BiPd₄Pt (space group C2/m, monoclinic)
functional: r²SCAN
C46: -16.6 GPa

Ba₅Er₈O₂₁Zn₄ (space group I4/m, tetragonal)
functional: r²SCAN
C11: 244 GPa
C12: 82.5 GPa
C13: 70.8 GPa
C33: 304 GPa
C44: 45.4 GPa
C66: 64.8 GPa

Ba3SbAs (space group P21/c)
functional: r2SCAN+rVV10
C11: 62.8 GPa
C12: 18.3 GPa
C13: 17.0 GPa
C22: 49.9 GPa
C23: 21.5 GPa
C33: 36.8 GPa

CuF₆Pt (space group P1̄, triclinic)
functional: r²SCAN
C24: -2.5 GPa
C25: 9.2 GPa
C26: 6.6 GPa
C34: -3.3 GPa
C35: 3.8 GPa
C36: 3.6 GPa

Fe₂Te₂Y₇ (space group Imm2, orthorhombic)
functional: r²SCAN
C11: 92.1 GPa
C12: 39.5 GPa
C13: 38.5 GPa
C22: 98.3 GPa
C23: 37.3 GPa
C33: 92.5 GPa

Au₆InMg (space group Amm2, orthorhombic)
functional: r²SCAN
C44: 16.8 GPa
C55: 22.0 GPa
C66: 21.1 GPa

CaHf₄N₅ (space group R3̄m, rhombohedral)
functional: r²SCAN
C11: 449 GPa
C12: 131 GPa
C13: 131 GPa
C33: 431 GPa
C44: 165 GPa
C14: 28.0 GPa

Ag₅GaSc₆ (space group Cmmm, orthorhombic)
functional: r²SCAN
C11: 147 GPa
C12: 43.8 GPa
C13: 75.3 GPa
C22: 147 GPa
C23: 74.2 GPa
C33: 117 GPa

C₁₄H₁₁KO₄ (space group C2/c, monoclinic)
functional: r2SCAN+rVV10
C46: 0.2 GPa

Ag₂F₇Zr (space group C2/c, monoclinic)
functional: r²SCAN
remark: elastically unstable
C46: 3.7 GPa

Ni₄Pt₃ (space group Immm, orthorhombic)
functional: r²SCAN
C11: 362 GPa
C12: 187 GPa
C13: 150 GPa
C22: 285 GPa
C23: 194 GPa
C33: 377 GPa

C₇H₆Br₂N₄Zn (space group P2₁/c, monoclinic)
functional: r2SCAN+rVV10
C11: 22.1 GPa
C12: 11.4 GPa
C13: 13.7 GPa
C22: 17.5 GPa
C23: 6.9 GPa
C33: 62.8 GPa

FrAcS2 (space group R-3m)
functional: r2SCAN+rVV10
C11: 70.4 GPa
C12: 22.8 GPa
C13: 24.4 GPa
C33: 62.4 GPa
C44: 20.1 GPa
C14: 8.2 GPa

B1 CsF
functional: r²SCAN
C11: 51.1 GPa
C12: 13.4 GPa
C44: 7.2 GPa
experiment: C11 = 44.06 GPa (NaCl structure), C12 = 13.8 GPa (NaCl structure, single crystal, 298 K, adiabatic, ultrasonic), C44 = 7.03 GPa (NaCl structure, single crystal, 298 K, adiabatic, ultrasonic)

CaLaNiSi (space group R3m, rhombohedral)
functional: r2SCAN+rVV10
C11: 75.3 GPa
C12: 33.3 GPa
C13: 13.7 GPa
C33: 50.6 GPa
C44: 6.7 GPa
C14: 4.0 GPa

Mn₃O₈P₂ (space group P2₁/c, monoclinic)
functional: r2SCAN+U
C46: -9.1 GPa

C₉H₁₂LiNO₃ (space group P1̄, triclinic)
functional: r2SCAN+rVV10
C11: 41.6 GPa
C12: 6.8 GPa
C13: 7.7 GPa
C22: 21.1 GPa
C23: 3.5 GPa
C33: 30.2 GPa

AgBa₂O₄Sc (space group P4/mmm, tetragonal)
functional: r²SCAN
C11: 171 GPa
C12: 52.2 GPa
C13: 45.7 GPa
C33: 193 GPa
C44: 15.2 GPa
C66: 58.3 GPa

FeGeMn (space group P3̄m1, trigonal)
functional: r²SCAN
C11: 227 GPa
C12: 105 GPa
C13: 42.9 GPa
C33: 110 GPa
C44: 54.1 GPa
C14: -14.1 GPa

La2Pt4InGa3 (space group P-4m2)
functional: r²SCAN
remark: elastically unstable
C11: 126 GPa
C12: 97.7 GPa
C13: 127 GPa
C33: 143 GPa
C44: 35.0 GPa
C66: -9.6 GPa

CaRu4Si2 (space group Cmmm)
functional: r²SCAN
C44: 120 GPa
C55: 151 GPa
C66: 131 GPa

GaRu₂Y₂ (space group Immm, orthorhombic)
functional: r²SCAN
C44: 19.1 GPa
C55: 49.5 GPa
C66: 46.5 GPa

P₅Rh₆Sr₂ (space group I4/mmm, tetragonal)
functional: r²SCAN
C11: 235 GPa
C12: 113 GPa
C13: 64.5 GPa
C33: 115 GPa
C44: 29.0 GPa
C66: 123 GPa

Mg₂N₄ScTa (space group P2/m, monoclinic)
functional: r²SCAN
C46: -44.4 GPa